Simulation summary

1. monoclinic YNiF5 [No. 15]: HSE06 electronic part of the relative permittivity (εel) 2.18, refractive index n 1.48, birefringence 0.022, below-gap reflectance 0.037, electronic polarisability 6.73 Å³ per formula unit